Calculated properties

## Li2MgCdSb2 [P-4m2]
LDA results
compression modulus: 45 GPa

## NiAgSn$_{6}$ [P-3]
MVS results
N(E) within ~0.4 eV of E$_{F}$: 0.386 states/eV per atom